DFT results

crystal, space group, theory, result
LiAg₂SbSe₄, "I4̄, #82", HSE06 hybrid DFT, computed band gap 1.17 eV
Ta2VSe2S4, R3m, r2SCAN+rVV10, resistivity times mean free path along worst axis 967 ×10⁻¹⁶ Ω m²; spin polarisation of current 22 %
CuAg2Zn, P4mm, r2SCAN meta-GGA, mean interband ε2 from 800 to 2500 nm 19
Gd₄GaSbS₉, "Aea2, #41", r2SCAN meta-GGA, Curie Weiss temperature -9.5 K